Calculated properties

Formula	Space group	Case	Functional	Electronic density of states near the Fermi level (within about 0.4 eV) [states/eV per atom]
MnP-type NiSi	Pnma	-	r2SCAN	0.264
BaIn$_{2}$SiGe	I4mm, No. 107	neutral Ba$_{\mathrm{In}}$, 25-atom supercell	PBEsol	0.423